Simulation summary

With RPBE//r2SCAN+rVV10, we obtain for pyrrole adsorbed on clean W(110) (1.13 nm² of surface per supercell) (remark: not checked against measurements) a molecular adsorption energy (negative if bound) of -1.01 eV. Calculations on tetrakis(tert-butoxo)hafnium adsorbed on a full inhibitor layer of butanethiol (bound by BuSH + OH* → C4H9S* + H2O; 3.3 per nm²), less one molecule per cell, on amorphous HfO2 with 6.7 OH/nm² (1.19 nm² of surface per supercell) with HSE06-D3(BJ)//r2SCAN+rVV10 (remark: not checked against measurements; crowded by its periodic images; one patch of a glass that a learned potential made) yield a molecular adsorption energy (negative if bound) of -1.08 eV.